Calculated properties

hydroxylated m-ZrO2(-111) surface (4.5 bridging OH/nm²), reaction [C4H10O3P]H* + Hf(NMe2)4 → [C4H10O3P]Hf(NMe2)3* + HNMe2 (Hf(NMe2)4 = tetrakis(dimethylamido)hafnium) at a full inhibitor layer of butylphosphonic acid (bound by BuPO3H2 + OH* → PC4H10O3* + H2O; 4.5 per nm²), less one molecule per cell,, in-plane cell area 1.33 nm², pressure of the gas 10 Pa / transition-state theory on HSE06-D3(BJ)//r²SCAN+rVV10 (remark: not checked against measurements; a chelated product may be lower; the reference layer relaxed to a lower form; with estimated vibrations) / Arrhenius activation energy of desorption of the gaseous product (250 °C) 0.68 eV / log10 of the rate constant of desorption of the gaseous product in s⁻¹ (250 °C) 12.9
surface reaction MoNCl2(ads) → MoNCl(ads) + Cl(ads) on the Mo/N-terminated (001) plane of β-Mo2N / rev-vdW-DF2 (remark: this method missed its lab check) / activation barrier from the adsorbed reactant 0.43 eV
4-layer stack of InSe in AbbA BccB CbbC BccB stacking, stacking order: bottom → top, anions: uppercase / DFT-LDA (remark: not checked against measurements; the LDA lacks long-range dispersion) / interlayer binding energy (per interface) 9.94 meV/Å²
amorphous In-Ga-Zn-O (In:Ga:Zn = 2:1:1), O atom (bonded to 4 In; 2.75 Å from the defect) at an O vacancy holding one H (charge +1; as H on metal; the missing O was bonded to 3 In and 1 Ga; nearest metals In at 2.0 Å, Ga at 2.0 Å, In at 2.7 Å, In at 3.3 Å and Ga at 3.6 Å) / HSE06 on r²SCAN geometries (remark: such values missed their lab check; a learned potential made the glass; the sign means little, as η is near 1) / quadrupole coupling C_Q of ¹⁷O 1.84 MHz
In2O3 (amorphous), O atom (bonded to 4 In; 3.58 Å from the defect) at interstitial H (charge -1; as a hydroxyl; nearest metals In at 2.4 Å, In at 2.5 Å, In at 2.6 Å, In at 2.8 Å and In at 3.1 Å) / HSE06 on r²SCAN geometries (remark: such values missed their lab check; a learned potential made the glass; the structure isn't a minimum in HSE06; metals trap two of the electrons, and in HSE06 such forms are almost never as stable as charge +1; includes a lasting rearrangement of the glass; the sign means little, as η is near 1) / quadrupole coupling C_Q of ¹⁷O -2.04 MHz
LuSi [Cmcm], 0.2 at.% Lu-rich / r²SCAN + dilute-defect thermodynamics (remark: this method missed its lab check on diffusion in compounds; a lower path may exist) / effective activation energy at 300 °C of diffusion by the Si vacancy, formation plus migration (along a) 4.58 eV / effective activation energy at 300 °C of diffusion by the Si antisite-vacancy pair, formation plus migration (along a) 11.61 eV / effective activation energy at 300 °C of diffusion by the divacancy, formation plus migration (along a) 5.38 eV
amorphous In-Ga-Zn-O (In:Ga:Zn = 1:1:4), O atom (neighbours Zn at 1.91 Å (which has 4 O), Zn at 1.99 Å (4 O), Zn at 2.06 Å (4 O), In at 2.17 Å (6 O)), no defects, quench #2, broadening = 1 eV, energy calibrated to expt. ZnO peak / r²SCAN with a full core hole (remark: such values missed their lab check; a learned potential made the glass) / onset of the O K-edge absorption (where the cross-section reaches 0.25 Mb) 532.32 eV / centroid of the O K-edge absorption (over 528 to 548 eV) 538.52 eV / peak energy of the O K-edge absorption (1st of 3 peaks) 534.6 eV / peak energy of the O K-edge absorption (2nd of 3 peaks) 536.9 eV / peak energy of the O K-edge absorption (3rd of 3 peaks) 543.0 eV
single gas-phase pair of neutral Ne and Os atoms, zero of energy at infinitely separated atoms, lowest electronic state obtained / scalar-relativistic PBE0 (remark: not checked against measurements; lacks spin-orbit coupling, which matters here) / interaction energy (0.9 Å apart) 128.0 eV / interaction energy (1 Å apart) 81.13 eV / interaction energy (1.1 Å apart) 51.40 eV / interaction energy (1.2 Å apart) 32.57 eV / interaction energy (1.3 Å apart) 20.82 eV / interaction energy (1.4 Å apart) 13.60 eV
wurtzite GaN with Be on 8.33% of the cation sites and Ge on 8.33% of the cation sites, stress-free, one quasi-random Ga40Be4Ge4N48 cell, single domain / HSE06 hybrid DFT (remark: not checked against measurements) / piezoelectric constant e33 0.64 C/m² / piezoelectric constant e31 -0.38 C/m² / piezoelectric constant e15 -0.25 C/m² / piezoelectric constant e31,f of a clamped film -0.53 C/m²
wurtzite ZnO [P63mc], Sc on Zn's site, charge +1, no free-carrier scattering, 1e20 defects/cm³, averaged over directions / r²SCAN + T-matrix and Boltzmann transport (remark: this method missed its lab check on dopants that give free carriers; the defect's scattering is probably a little low) / reduction of the lattice thermal conductivity at 300 K 15 % / added thermal resistivity at 300 K 3.6 m K/kW
the reaction SiH4* → SiH3* + H* on Si-terminated tetragonal MoSi2(112) precovered with 4.0 N(CH3)2 per nm², 1.24 nm² cell / RPBE//rev-vdW-DF2 (remark: the saddle has no imaginary mode on a rigid slab) / energy of the transition state relative to the gas-phase reactant 1.69 eV / energy of the transition state less that on the clean surface, both relative to the gas 0.99 eV
rearranged configuration of clean monoclinic HfO2(001) after HCl adsorption at 5.7 molecules/nm², removal of one surface atom as H2O(g), 1.05 nm² surface cell / rev-vdW-DF2//r²SCAN+rVV10 (remark: not checked against measurements; a rebuilt layer, which a real surface needn't reach; an upper bound) / removal energy (at the easiest site found, with any ligands taken from the surface) 1.38 eV
a-InGaZnO4 (low density, 4.75 g/cc), Ga atom (neighbours O at 1.82, 1.83 and 1.84 Å; H at 1.67 Å; nearest metal Ga at 3.18 Å; 1.67 Å from the defect) at an O vacancy holding one H (charge +1; as H on metal; the missing O was bonded to 2 In and 1 Ga; nearest metals Ga at 1.9 Å, In at 2.1 Å, In at 2.5 Å, Ga at 3.3 Å and In at 3.7 Å) / LAK on r²SCAN geometries (remark: such values missed their lab check; a learned potential made the glass) / quadrupole coupling C_Q of ⁷¹Ga 18.9 MHz / field-gradient asymmetry η 0.35
Si-doped tetragonal Hf0.5Zr0.5O2 (P42/nmc) with 9.38% of the cation sites substituted, fully relaxed Zr15Hf14Si3O64 supercell, one special quasi-random structure / r2SCAN meta-GGA (remark: not checked against measurements; the tetragonal cell is distorted, and is tetragonal only on average; the cell is held, and may deform if free) / mean optical permittivity 4.72
3C-SiC [F-43m], W on C's site, charge +2, W relaxed off the site, no free-carrier scattering / r²SCAN + T-matrix and Boltzmann transport (remark: this method missed its lab check on dopants that give free carriers; the defect's scattering is probably a little low; may not be converged in the phonon mesh) / lattice thermal conductivity at 300 K (1e17 defects/cm³) 498 W/(m K) / lattice thermal conductivity at 300 K (1e18 defects/cm³) 458 W/(m K) / lattice thermal conductivity at 300 K (1e19 defects/cm³) 328 W/(m K) / lattice thermal conductivity at 300 K (1e20 defects/cm³) 131 W/(m K)
gaseous BH3(PH3), name: trihydrido(phosphine)boron / ωB97M-V without VV10//ωB97X-D3(BJ) (remark: not checked against measurements) / mean static electronic polarizability 7.02 Å³
α-cristobalite SiO2(101) surface with 4.9 single silanol groups per nm², surface O atom (bonded to Si, and to Hf of the adsorbate; 0.3 Å below the adsorbate-free surface's top heavy atom) beside the adsorbed product of the step O-Hf(C5H5)(NMe2)2* + HCOOH → O-Hf(C5H5)(NMe2)(O2CH)* + HNMe2 (earlier: HfCp(NMe2)3 binds at O-H and loses NMe2 as HNMe2), adsorbate coverage of 0.61 per nm² / r²SCAN on r²SCAN+rVV10 geometries (remark: the product may have lower forms) / Bader charge of O (ground state) -1.48 e / Bader charge of O (with the core hole, counting its charge) -0.84 e
gas-phase ligand-exchange reaction ZrCl4 + SiH2Cl2 → ZrHCl3 + SiHCl3 / transition-state theory with Eckart tunneling on ωB97M-V//ωB97X-D3(BJ) (remark: not checked against measurements; a lower saddle may exist) / log10 of the reaction probability per collision (100 °C, high-pressure limit) -19.3 / log10 of the reaction probability per collision (200 °C, high-pressure limit) -16.3 / log10 of the reaction probability per collision (300 °C, high-pressure limit) -14.4 / log10 of the reaction probability per collision (400 °C, high-pressure limit) -13.0
amorphous In-Ga-Zn-O (In:Ga:Zn = 1:1:2), In atom (with a share of the trapped electrons; neighbours O at 2.13, 2.17 and 2.24 Å; nearest metal Zn at 2.61 Å; 1.51 Å from the defect) at an O vacancy (charge 0; the missing O was bonded to 1 In, 1 Ga and 2 Zn; nearest metals In at 1.5 Å, Zn at 2.2 Å, Zn at 2.3 Å, Ga at 2.7 Å and Zn at 3.5 Å) / r2SCAN meta-GGA (remark: such values missed their lab check, which had only other elements; a learned potential made the glass) / quadrupole coupling C_Q of ¹¹⁵In -398 MHz / field-gradient asymmetry η 0.60
gas-phase dissociative electron attachment e⁻ + Ta(NtBu)(NEtMe)2 → Ta(NtBu)(NEtMe)⁻ + NEtMe / ωB97M-V//ωB97X-D3(BJ) (remark: not checked against measurements) / thermochemical threshold energy at 0 K 3.23 eV
single gas-phase pair of neutral Ge and Tc atoms, head-on impact, CM-frame energies, lowest electronic state obtained / scalar-relativistic r²SCAN (remark: not checked against measurements) / distance of closest approach (at 300 eV) 0.848 Å / distance of closest approach (at 1000 eV) 0.618 Å / distance of closest approach (at 3000 eV) 0.445 Å
Co [P6_3/mmc], randomly placed P atoms on Co sites, defect-to-lattice-site ratio 3.1:100, initial spin moments aligned parallel, no thermal displacements, directional average / r²SCAN + Kubo-Greenwood on PBEsol geometries (remark: not checked against measurements; this functional tends to overestimate metals' moments) / residual resistivity of one spin channel alone (spin parallel to the starting moments) 52 μΩ cm / residual resistivity of one spin channel alone (spin antiparallel to the starting moments) 92 μΩ cm
ligand-elimination step MoBr* + H* → Mo* + HBr* on Mo(110) / rev-vdW-DF2 (remark: this method puts whole depositions too far uphill) / reaction energy (each species adsorbed separately) 2.25 eV
β-Si3N4 [P6_3/m], Bi_Si defect, total magnetic moment 0 μB for q = +1 and 1 μB for q = 0 / r2SCAN meta-GGA (remark: one charge is never the lowest (negative U); such energies were too low in their lab check) / vertical emission energy if radiative (electron capture at charge +1) 2.72 eV / vertical photoionization energy (electron release from charge 0) 4.32 eV / vertical emission energy if radiative (hole capture at charge 0) 0.67 eV / vertical photoionization energy (hole release from charge +1) 2.26 eV
TiB2 [P6/mmm], O_i defect, ground-state configuration, O adjacent to 1 B, O2 gas as the O reservoir / PBEsol on rescaled r²SCAN geometries (remark: not checked against measurements) / solution energy (without zero-point energy) 2.36 eV / solution energy (with zero-point energy from r2SCAN) 2.45 eV
decomposition of adsorbed Al(C2H5)Cl to adsorbed AlCl and adsorbed C2H5 on Al/Co-terminated CoAl(110) / rev-vdW-DF2 (remark: this method missed its lab check) / activation barrier from the adsorbed reactant 0.34 eV
AlB2-type MgB2 [P6/mmm] / r2SCAN meta-GGA (remark: not checked against measurements) / share of the Fermi surface area (open sheets) 100 %
gas-phase ion-pair formation e⁻ + SiCpH3 → SiCpH2⁺ + H⁻ + e⁻ / r²SCAN-D4//ωB97X-D3(BJ) (remark: not checked against measurements) / thermochemical threshold energy at 0 K 9.17 eV
Si(110), with one H on each top Si atom, gain peak (mostly the antisymmetric C-H stretch of CH3 bonded to Si) in the infrared difference spectrum (after less before, reacting groups only, field normal to the surface, 20 cm-1 line width) of the step Si-H* + SiMe3(NMe2) → Si-SiMe3* + HNMe2, 1.3 nm² cell / r²SCAN+rVV10 (remark: not checked against measurements; this method's intensities are noisy on Si and Ge, and weak ones by twofold or more; the product may have lower forms) / infrared intensity gained (per cell, as that of one line of the same height) 26 km/mol
otherwise H-saturated Si(001)(2×1), reaction SiH2Cl2(g) → SiH2Cl* + Cl* (dissociative adsorption; SiH2Cl goes to the As atom and Cl to the Si atom) at the two atoms of one dimer (bare Si and bare As), 2.36 nm² surface cell / r²SCAN+rVV10 / length of the new Si-As bond in the product 2.35 Å / length of the new Cl-Si bond in the product 2.09 Å
single gas-phase pair of neutral Mn and Co atoms, zero of energy at infinitely separated atoms, lowest electronic state obtained / scalar-relativistic ωB97M-V (remark: not checked against measurements) / interaction energy (1.2 Å apart) 21.12 eV / interaction energy (1.3 Å apart) 13.47 eV / interaction energy (1.4 Å apart) 8.658 eV / interaction energy (1.5 Å apart) 5.724 eV / interaction energy (1.6 Å apart) 4.025 eV / interaction energy (1.8 Å apart) 1.561 eV
SiF3N(CH3)2_ads → SiF2N(CH3)2_ads + F_ads on silicon-terminated Mo3Si(110) / harmonic transition-state theory on r²SCAN+rVV10//rev-vdW-DF2 (remark: the same calculation in rev-vdW-DF2 missed its lab check on barriers; the barrier may be too low, as DFT didn't follow the whole path; DFT didn't follow the whole path) / log10 of the forward rate constant in s⁻¹ (200 °C) 5.3 / log10 of the forward rate constant in s⁻¹ (300 °C) 6.2 / log10 of the forward rate constant in s⁻¹ (400 °C) 6.9 / log10 of the backward rate constant in s⁻¹ (300 °C, per site at unit coverages) 1.8 / log10 of the reaction probability per collision from the gas (300 °C) -5.4